| formula | space group | system | theory | remark | nearest-neighbor W-Ge distance (charge state +3) [Å] | nearest-neighbor W-Se distance (charge state +2) [Å] | nearest-neighbor W-Ge distance (charge state +1) [Å] | nearest-neighbor W-Se distance (charge state -3) [Å] | nearest-neighbor W-Ge distance (charge state -4) [Å] |
|---|---|---|---|---|---|---|---|---|---|
| alpha-GeSe | Pnma | tungsten interstitial defect (Wᵢ) | HSE06 | this charge state isn't settled | 2.55 | 2.49 | 2.52 | 2.51 | 2.51 |